Calculations on the C49-ZrSi2(001)/Cl (7.3 nm⁻²)/C49-ZrSi2(001) structure (stacking from bottom to top, close-packed rows parallel) with r²SCAN (remark: an idealized interface; a lower structure may exist) yield an average Bader charge of Cl atoms in the interlayer of -0.71 e, a minimum Cl-Si distance of 3.40 Å and a minimum Cl-Zr distance of 2.45 Å.

With r²SCAN, we obtain for the Cl-decorated interface (3.5 Cl/nm²) between two L1_2-phase Al3Sc(111) crystals (stack given from the bottom upwards, close-packed rows parallel, two leads in alignment) (remark: an idealized interface) an average Bader charge of Cl atoms in the interlayer of -0.97 e, a minimum Cl-Al distance of 2.35 Å and a minimum Cl-Sc distance of 2.54 Å.

With r²SCAN, we obtain for the C54-TiSi2(001)/C54-TiSi2(001) interface containing Cl at an areal density of 3.4 × 10¹⁴ atoms/cm² (bottom-to-top sequence, in-plane close-packed directions aligned, indexed with a < b < c) (remark: an idealized interface) an average Bader charge of Cl atoms in the interlayer of -0.78 e, a minimum Cl-Si distance of 2.71 Å and a minimum Cl-Ti distance of 2.48 Å.

With r²SCAN, we obtain for the C40-NbSi2(0001)/Cl (6.7 nm⁻²)/C40-NbSi2(0001) structure (stacking from bottom to top, close-packed rows parallel) (remark: an idealized interface) an average Bader charge of Cl atoms in the interlayer of -0.65 e, a minimum Cl-Si distance of 2.57 Å and a minimum Cl-Nb distance of 2.45 Å.

With r²SCAN, we obtain for the Mo-Mo contact between bcc (001) faces with interfacial Cl at 6.7 at/nm² (stacking from bottom to top, close-packed rows parallel) (remark: an idealized interface; a lower electronic state may exist) an average Bader charge of Cl atoms in the interlayer of -0.73 e and a minimum Cl-Mo distance of 2.39 Å.

With r²SCAN, we obtain for the hcp Ru(0001) / 3.5 Cl atoms per nm² / hcp Ru(0001) junction (listed from the bottom up, close-packed rows parallel) (remark: an idealized interface; a lower structure may exist) an average Bader charge of Cl atoms in the interlayer of -0.51 e and a minimum Cl-Ru distance of 2.36 Å.

With r²SCAN, we obtain for the fcc Rh(111)/Cl/fcc Rh(111) junction with 12.4 Cl atoms per nm² (from the lower lead upward, close-packed rows aligned, the leads mutually twinned) (remark: an idealized interface) an average Bader charge of Cl atoms in the interlayer of -0.41 e and a minimum Cl-Rh distance of 2.35 Å.

With r²SCAN, we obtain for the bcc W(110) / 7 Cl atoms per nm² / bcc W(110) junction (listed from the bottom up, close-packed rows parallel) (remark: an idealized interface; a lower structure may exist) an average Bader charge of Cl atoms in the interlayer of -0.75 e and a minimum Cl-W distance of 2.42 Å.